Simulation summary

GeSi5 (P-1), neutral Si vacancy (site 5 of 5), 24-atom cell, Si-rich / r²SCAN (remark: doubtful: it includes the strain energy of another functional's geometry) / defect formation energy 3.29 eV
Hf2N2O (I4/mmm, No. 139), neutral nitrogen interstitial (N_i), 25-site supercell, all Δμ = 0 relative to the elemental phases / GGA-PBE (remark: doubtful: it includes the strain energy of another functional's geometry) / defect formation energy 2.66 eV
AlGaP2 (P-4m2, No. 115), neutral gallium antisite on the aluminum site (GaAl), 32-site supercell, all Δμ = 0 relative to the elemental phases / r²SCAN (remark: doubtful: it includes the strain energy of another functional's geometry) / defect formation energy 0.49 eV
Ge2SiN4 (I-42d, No. 122), neutral germanium antisite on the silicon site (GeSi), 28-site supercell, all Δμ = 0 relative to the elemental phases / GGA-PBE / defect formation energy 2.41 eV
HfZrO4 (Cmmm), neutral Hf vacancy, 24-atom cell, from the pure elements / GGA-PBE / defect formation energy 16.96 eV
NbSiC2 (R3m, No. 160), neutral copper interstitial (Cu_i), 28-site supercell, all Δμ = 0 relative to the elemental phases / AM05 (remark: doubtful: it includes the strain energy of another functional's geometry) / defect formation energy 0.87 eV
MoTe2, neutral molybdenum monovacancy (VMo) in a sheet, 36-atom supercell, Te-rich conditions / SevenNet-0 (machine-learned potential) / defect formation energy 0.39 eV
Cu2ZnSnS4 (I-42m, No. 121), neutral copper monovacancy (VCu), 32-site supercell, all Δμ = 0 relative to the elemental phases / PET-OMat-S+D3(BJ) (machine-learned potential) / defect formation energy 0.58 eV
Si2Ge5C (P3m1, No. 156), neutral carbon monovacancy (VC), 32-site supercell, all Δμ = 0 relative to the elemental phases / GGA-PBEsol / defect formation energy -1.25 eV
Al3GaO6 (R3, No. 146), neutral oxygen monovacancy (VO) (site 1 of 2), 40-site supercell, all Δμ = 0 relative to the elemental phases / MACE-MPA-0 (machine-learned potential) / defect formation energy 7.47 eV
zinc-blende AlAs (F-43m), neutral Al vacancy, 54-atom cell, As-rich / GGA-PBE / defect formation energy 2.85 eV
CoNiCu (P3m1, No. 156), neutral cobalt antisite on the nickel site (CoNi), 27-site supercell, all Δμ = 0 relative to the elemental phases / MACE-MPA-0 (machine-learned potential) / defect formation energy 0.00 eV
Hf3ZrO8 (Pmm2), neutral O vacancy (site 6 of 6), 24-atom cell, from the pure elements / SevenNet-l3i5 (machine-learned potential) / defect formation energy 6.28 eV
AlBN2 (R3m, No. 160), neutral boron antisite on the aluminum site (BAl), 28-site supercell, all Δμ = 0 relative to the elemental phases / GGA-PBEsol / defect formation energy -0.20 eV
sphalerite-type CdTe, neutral tellurium monovacancy (VTe), 32-atom supercell, Te-rich conditions / MACE-MPA-0 (machine-learned potential) / defect formation energy 2.52 eV
theta-CuGa2, neutral gallium monovacancy (VGa), 24-atom supercell, Cu-rich conditions / LDA / defect formation energy 1.05 eV
Lu3In2N5 (C2/m, No. 12), neutral nitrogen monovacancy (VN) (site 3 of 3), 30-site supercell, all Δμ = 0 relative to the elemental phases / GGA-PBEsol (remark: doubtful: it includes the strain energy of another functional's geometry) / defect formation energy 3.21 eV
ThCoSi3 (I4mm, No. 107), neutral thorium antisite on the cobalt site (ThCo), 25-site supercell, all Δμ = 0 relative to the elemental phases / r²SCAN / defect formation energy 7.43 eV
SrAl4O7 (C2/c, No. 15), neutral aluminum monovacancy (VAl) (site 2 of 2), 24-site supercell, all Δμ = 0 relative to the elemental phases / GGA-PBEsol / defect formation energy 13.11 eV
Ta3NbO10 (Pm), neutral O vacancy (site 3 of 10), 28-atom cell, from the pure elements / MACE-MPA-0 (machine-learned potential) / defect formation energy 5.42 eV
Ta3Al5 (Pmmm), neutral Al vacancy (site 3 of 4), 32-atom cell, Al-rich / PET-OMat-S (machine-learned potential) / defect formation energy 1.36 eV
BN (P-6m2, No. 187), neutral nitrogen interstitial (N_i), 48-atom supercell, B-rich conditions / PET-OMat-S (machine-learned potential) (remark: doubtful: it includes the strain energy of another functional's geometry) / defect formation energy 6.51 eV
NaMgAs (P4/nmm, No. 129), neutral arsenic interstitial (As_i), biaxially strained by -2.4% in the (001) plane, supercell of 24 atoms, pure-element chemical potentials / GGA-PBE / defect formation energy 1.97 eV
GeSb2Te4, neutral antimony monovacancy (VSb) (site 1 of 2) in a sheet, 28-site supercell, all Δμ = 0 relative to the elemental phases / PET-OMat-S (machine-learned potential) / defect formation energy 0.59 eV
Cd5Hg2SeTe6 (Imm2, No. 44), neutral cadmium antisite on the mercury site (CdHg), 28-site supercell, all Δμ = 0 relative to the elemental phases / r²SCAN+D3(BJ) (remark: doubtful: it includes the strain energy of another functional's geometry) / defect formation energy -0.73 eV
Al3V3C4O4 (Pm, No. 6), neutral oxygen monovacancy (v_O) (next to 3 V), 28-site supercell, all Δμ = 0 relative to the elemental phases / r²SCAN (remark: doubtful: it includes the strain energy of another functional's geometry) / defect formation energy 5.18 eV
Co3PtGeSi3 (R3, No. 146), neutral cobalt antisite on the platinum site (CoPt), 32-site supercell, all Δμ = 0 relative to the elemental phases / optB86b-vdW (remark: doubtful: it includes the strain energy of another functional's geometry) / defect formation energy -0.65 eV
Ge3Si3N8 (P-6, No. 174), neutral silicon monovacancy (VSi), 28-site supercell, all Δμ = 0 relative to the elemental phases / GGA-PBE / defect formation energy 11.26 eV
Ta3NbN4O4 (Cm, No. 8), neutral tantalum interstitial (Ta_i), 36-site supercell, all Δμ = 0 relative to the elemental phases / LDA (remark: doubtful: it includes the strain energy of another functional's geometry) / defect formation energy 0.30 eV
IrCoNiSi6 (Imm2, No. 44), neutral silicon monovacancy (VSi) (next to 1 Co, 1 Ir, 2 Ni and 6 Si), 36-site supercell, all Δμ = 0 relative to the elemental phases / GGA-PBEsol / defect formation energy 2.27 eV
CuPt-ordered InAlP2, neutral hydrogen interstitial (H_i), 28-site supercell, all Δμ = 0 relative to the elemental phases / PET-OMat-S (machine-learned potential) / defect formation energy 1.14 eV
SbI3 (P-31m, No. 162), neutral lithium interstitial (Li_i), 24-atom supercell, I-rich conditions / SevenNet-0+D3(BJ) (machine-learned potential) / defect formation energy -2.41 eV